According to HSE06 on r²SCAN geometries, an O atom (bonded to 2 In and 1 Ga at 1.91 to 2.06 Å) in low-density a-InGaZnO4 model with ρ = 5.53 g·cm⁻³ (sample 2, generated by quenching, no defect introduced) (remark: such values missed their lab check; a learned potential made the glass) has a quadrupole coupling C_Q of ¹⁷O of 5.66 MHz.